Computed values

Task: estimate the r2SCAN result for CrAl3 (space group Pm-3m).
Answer: 3d orbital population per Cr atom (occupied states) 5.3, centroid of the occupied Cr 3d PDOS (EF = 0) -2.17 eV, 3p orbital population per Al atom (occupied states) 2.2 and centroid of the occupied Al 3p PDOS (EF = 0) -4.33 eV

Q: What does r2SCAN give for HfP2O7 (space group P21/c)?
A: The 5d orbital population per Hf atom (occupied states) is 1.7, the VBM-referenced center of mass of the occupied Hf 5d partial DOS is -3.94 eV, the 3p orbital population per P atom (occupied states) is 1.1, the VBM-referenced center of mass of the occupied P 3p partial DOS is -5.27 eV, the 2p orbital population per O atom (occupied states) is 5.0 and the VBM-referenced center of mass of the occupied O 2p partial DOS is -2.80 eV.

Q: What does r²SCAN+U give for Fe₃Cr₂Si₃O₁₂ (space group Cc, No. 9)?
A: The 2p orbital population per O atom (occupied states) is 5.1 and the VBM-referenced center of mass of the occupied O 2p partial DOS is -4.27 eV.

Q: What does r²SCAN+rVV10 give for C₁₈H₈O₂S₂ (space group P2₁/c, No. 14)?
A: The 2p orbital population per C atom (occupied states) is 2.7, the VBM-referenced center of mass of the occupied C 2p partial DOS is -5.37 eV, the 1s orbital population per H atom (occupied states) is 0.7, the VBM-referenced center of mass of the occupied H 1s partial DOS is -6.88 eV, the 2p orbital population per O atom (occupied states) is 4.6 and the VBM-referenced center of mass of the occupied O 2p partial DOS is -3.66 eV.

Task: estimate the r2SCAN result for Y₃IrIn₃Ge₂ (space group P6̄2m, No. 189).
Answer: 5p orbital population per In atom (occupied states) 2.1, centroid of the occupied In 5p PDOS (EF = 0) -3.82 eV, 4s orbital population per Ge atom (occupied states) 1.3, centroid of the occupied Ge 4s PDOS (EF = 0) -9.22 eV, 4p orbital population per Ge atom (occupied states) 3.1 and centroid of the occupied Ge 4p PDOS (EF = 0) -3.13 eV

Task: estimate the r2SCAN result for TaNb₄Cu₄Si₄ (space group I4/m, No. 87).
Answer: 3p orbital population per Si atom (occupied states) 3.1 and centroid of the occupied Si 3p PDOS (EF = 0) -3.90 eV

Q: What does r2SCAN give for HfTiNiRh (space group F4̄3m, No. 216)?
A: The 5d orbital population per Hf atom (occupied states) is 3.0, the centroid of the occupied Hf 5d PDOS (EF = 0) is -3.09 eV, the 3d orbital population per Ti atom (occupied states) is 2.8, the centroid of the occupied Ti 3d PDOS (EF = 0) is -2.32 eV, the 3d orbital population per Ni atom (occupied states) is 8.8 and the centroid of the occupied Ni 3d PDOS (EF = 0) is -2.26 eV.

Q: What does r2SCAN give for ScMo6S8 (space group R-3)?
A: The 3d orbital population per Sc atom (occupied states) is 1.5, the centroid of the occupied Sc 3d PDOS (EF = 0) is -3.16 eV, the 4d orbital population per Mo atom (occupied states) is 5.2, the centroid of the occupied Mo 4d PDOS (EF = 0) is -2.68 eV, the 3p orbital population per S atom (occupied states) is 4.5 and the centroid of the occupied S 3p PDOS (EF = 0) is -3.97 eV.

Task: estimate the r2SCAN result for Ru6Al5As (space group Immm).
Answer: 4p orbital population per As atom (occupied states) 3.2 and centroid of the occupied As 4p PDOS (EF = 0) -5.41 eV

Task: estimate the r2SCAN result for YAgIn2 (space group P4/mmm).
Answer: 5p orbital population per In atom (occupied states) 2.2 and centroid of the occupied In 5p PDOS (EF = 0) -2.55 eV

Task: estimate the r2SCAN result for YPd12In3 (space group P4/mmm).
Answer: 4d orbital population per Y atom (occupied states) 2.0, centroid of the occupied Y 4d PDOS (EF = 0) -2.67 eV, 4d orbital population per Pd atom (occupied states) 9.3, centroid of the occupied Pd 4d PDOS (EF = 0) -2.47 eV, 5s orbital population per In atom (occupied states) 1.1 and centroid of the occupied In 5s PDOS (EF = 0) -5.83 eV

Q: What does r2SCAN give for TiMn₄Pd₁₅ (space group P4/mmm, No. 123)?
A: The 3d orbital population per Ti atom (occupied states) is 2.6, the centroid of the occupied Ti 3d PDOS (EF = 0) is -2.58 eV, the 3d orbital population per Mn atom (occupied states) is 5.4, the centroid of the occupied Mn 3d PDOS (EF = 0) is -2.97 eV, the 4d orbital population per Pd atom (occupied states) is 9.4 and the centroid of the occupied Pd 4d PDOS (EF = 0) is -2.78 eV.

Q: What does r²SCAN+rVV10 give for CrRuSb₆ (space group C2/m, No. 12)?
A: The 3d orbital population per Cr atom (occupied states) is 5.0, the centroid of the occupied Cr 3d PDOS (EF = 0) is -1.62 eV, the 4d orbital population per Ru atom (occupied states) is 7.6, the centroid of the occupied Ru 4d PDOS (EF = 0) is -1.79 eV, the 5s orbital population per Sb atom (occupied states) is 1.7 and the centroid of the occupied Sb 5s PDOS (EF = 0) is -8.93 eV.

Q: What does r²SCAN+rVV10 give for C₁₉H₁₅ClN₂O (space group P1̄, No. 2)?
A: The 2p orbital population per N atom (occupied states) is 3.2, the VBM-referenced center of mass of the occupied N 2p partial DOS is -5.39 eV, the 3p orbital population per Cl atom (occupied states) is 5.1 and the VBM-referenced center of mass of the occupied Cl 3p partial DOS is -4.19 eV.

Q: What does r²SCAN+U give for CsK2PuO5 (space group Immm)?
A: The 5p orbital population per Cs atom (occupied states) is 5.9, the VBM-referenced center of mass of the occupied Cs 5p partial DOS is -7.05 eV, the 3p orbital population per K atom (occupied states) is 6.0, the VBM-referenced center of mass of the occupied K 3p partial DOS is -12.19 eV, the 6d orbital population per Pu atom (occupied states) is 1.7 and the VBM-referenced center of mass of the occupied Pu 6d partial DOS is -3.01 eV.

Q: What does r2SCAN give for TlInCr₂O₈·2H₂O (space group C2/m, No. 12)?
A: The 6s orbital population per Tl atom (occupied states) is 1.9, the VBM-referenced center of mass of the occupied Tl 6s partial DOS is -1.93 eV, the 6p orbital population per Tl atom (occupied states) is 0.4, the VBM-referenced center of mass of the occupied Tl 6p partial DOS is -3.12 eV, the 5s orbital population per In atom (occupied states) is 0.5 and the VBM-referenced center of mass of the occupied In 5s partial DOS is -6.37 eV.

Task: estimate the r2SCAN result for Sr3TeO4Br2 (space group Amm2).
Answer: 5s orbital population per Te atom (occupied states) 1.4, VBM-referenced center of mass of the occupied Te 5s partial DOS -8.10 eV, 5p orbital population per Te atom (occupied states) 2.0, VBM-referenced center of mass of the occupied Te 5p partial DOS -3.80 eV, 4p orbital population per Br atom (occupied states) 5.7 and VBM-referenced center of mass of the occupied Br 4p partial DOS -2.10 eV

Task: estimate the r2SCAN result for Ca₂YPd₃ (space group Cmmm, No. 65).
Answer: 4d orbital population per Y atom (occupied states) 2.0, centroid of the occupied Y 4d PDOS (EF = 0) -2.51 eV, 4d orbital population per Pd atom (occupied states) 9.5 and centroid of the occupied Pd 4d PDOS (EF = 0) -3.07 eV

Task: estimate the r2SCAN result for LaYZn₂As₂O₂ (space group P4mm, No. 99).
Answer: 5d orbital population per La atom (occupied states) 1.4, VBM-referenced center of mass of the occupied La 5d partial DOS -4.25 eV, 4f orbital population per La atom (occupied states) 0.2, VBM-referenced center of mass of the occupied La 4f partial DOS -3.20 eV, 4d orbital population per Y atom (occupied states) 1.3 and VBM-referenced center of mass of the occupied Y 4d partial DOS -4.29 eV

Q: What does r2SCAN give for Lu₅Pt₃ (space group P6₃/mcm, No. 193)?
A: The 5d orbital population per Lu atom (occupied states) is 2.1, the centroid of the occupied Lu 5d PDOS (EF = 0) is -2.63 eV, the 4f orbital population per Lu atom (occupied states) is 14, the centroid of the occupied Lu 4f PDOS (EF = 0) is -5.12 eV, the 5d orbital population per Pt atom (occupied states) is 8.9 and the centroid of the occupied Pt 5d PDOS (EF = 0) is -3.85 eV.

Q: What does r²SCAN+U give for Mn₂PaO₆ (space group I4/mmm, No. 139)?
A: The 2p orbital population per O atom (occupied states) is 4.8 and the centroid of the occupied O 2p PDOS (EF = 0) is -3.17 eV.

Q: What does r2SCAN give for NdCuSe₂ (space group P2₁/c, No. 14)?
A: The 5d orbital population per Nd atom (occupied states) is 1.9, the 3d orbital population per Cu atom (occupied states) is 9.8, the VBM-referenced center of mass of the occupied Cu 3d partial DOS is -2.10 eV, the 4p orbital population per Se atom (occupied states) is 4.7 and the VBM-referenced center of mass of the occupied Se 4p partial DOS is -3.03 eV.

Task: estimate the r²SCAN+rVV10 result for C₁₃H₁₁BrO₂S (space group P1̄, No. 2).
Answer: 3p orbital population per S atom (occupied states) 2.7, VBM-referenced center of mass of the occupied S 3p partial DOS -4.90 eV, 4p orbital population per Br atom (occupied states) 5.0 and VBM-referenced center of mass of the occupied Br 4p partial DOS -2.61 eV

Task: estimate the r2SCAN result for CaMg₃Zn (space group P2₁/m, No. 11).
Answer: 3d orbital population per Zn atom (occupied states) 10 and centroid of the occupied Zn 3d PDOS (EF = 0) -7.47 eV

Task: estimate the r²SCAN+rVV10 result for C₈H₆N₂O₄ (space group C222₁, No. 20).
Answer: 2p orbital population per N atom (occupied states) 2.8 and VBM-referenced center of mass of the occupied N 2p partial DOS -6.81 eV

Q: What does r²SCAN+rVV10 give for C₇H₁₁ClN₂O₂S (space group P1̄, No. 2)?
A: The 2p orbital population per N atom (occupied states) is 3.5, the VBM-referenced center of mass of the occupied N 2p partial DOS is -5.05 eV, the 3p orbital population per S atom (occupied states) is 3.7, the VBM-referenced center of mass of the occupied S 3p partial DOS is -2.61 eV, the 3p orbital population per Cl atom (occupied states) is 5.7 and the VBM-referenced center of mass of the occupied Cl 3p partial DOS is -0.46 eV.

Task: estimate the r2SCAN result for Y₂Rh₂Al₃ (space group C2/m, No. 12).
Answer: 4d orbital population per Y atom (occupied states) 2.0, centroid of the occupied Y 4d PDOS (EF = 0) -2.41 eV, 4d orbital population per Rh atom (occupied states) 8.5, centroid of the occupied Rh 4d PDOS (EF = 0) -2.87 eV, 3p orbital population per Al atom (occupied states) 2.2 and centroid of the occupied Al 3p PDOS (EF = 0) -3.03 eV

Task: estimate the r2SCAN result for Pd₇SnSe₂ (space group I4/mmm, No. 139).
Answer: 4p orbital population per Se atom (occupied states) 4.3 and centroid of the occupied Se 4p PDOS (EF = 0) -5.44 eV

Task: estimate the r2SCAN result for InSe₂O₅F (space group C222₁, No. 20).
Answer: 2p orbital population per O atom (occupied states) 4.8, VBM-referenced center of mass of the occupied O 2p partial DOS -2.53 eV, 2p orbital population per F atom (occupied states) 5.6 and VBM-referenced center of mass of the occupied F 2p partial DOS -3.16 eV

Q: What does r2SCAN give for Nd₅Ni₆In₁₁ (space group Cmmm, No. 65)?
A: The 5p orbital population per In atom (occupied states) is 2.2 and the centroid of the occupied In 5p PDOS (EF = 0) is -2.99 eV.

Task: estimate the r²SCAN+rVV10 result for Cs₂Rb₃Cl₅ (space group C2/m, No. 12).
Answer: 5p orbital population per Cs atom (occupied states) 6.0, VBM-referenced center of mass of the occupied Cs 5p partial DOS -5.93 eV, 4p orbital population per Rb atom (occupied states) 6.0, VBM-referenced center of mass of the occupied Rb 4p partial DOS -8.52 eV, 3p orbital population per Cl atom (occupied states) 5.8 and VBM-referenced center of mass of the occupied Cl 3p partial DOS -0.44 eV

Q: What does r²SCAN+U give for KFe₄(PO₄)₃ (space group P2₁/c, No. 14)?
A: The 3p orbital population per K atom (occupied states) is 6.0, the VBM-referenced center of mass of the occupied K 3p partial DOS is -13.09 eV, the 3d orbital population per Fe atom (occupied states) is 6.2, the VBM-referenced center of mass of the occupied Fe 3d partial DOS is -3.62 eV, the 3p orbital population per P atom (occupied states) is 1.0 and the VBM-referenced center of mass of the occupied P 3p partial DOS is -7.03 eV.